Calculated properties

Crystal & Functional & Energy change from the start [eV] \\
\hline
Si: silicon with 3 H added, structure 29455f & PBEsol & -0.40 \\